Computed values

* rock-salt PbSe (Fm3̄m, cubic), Pt incorporated on the Pb sublattice, doped with 6.25% platinum: LDA (remark: doubtful: the moment doesn't fit the electron count, so bands are partly filled on this k-mesh) net spin moment of the cell 0.514 μB, largest spin moment on one atom 0.165 μB
* CrNi₄ (001) (I4/m, tetragonal), film thickness 5.2 Å: LDA net moment 0.25 μB per atom
* Br₅P (Pbcm, orthorhombic), neutral interstitial O atom, Br-rich case, periodic cell with 48 atoms: r2SCAN (remark: doubtful: it includes the strain energy of another functional's geometry) defect formation energy 1.15 eV
* HfZrS2Se2 (P3m1), Cl substituting for S (site 3 of 4), 1 in 12: r2SCAN (remark: doubtful: the moment doesn't fit the electron count, so bands are partly filled on this k-mesh) net spin moment of the cell 0.619 μB, largest spin moment on one atom 0.111 μB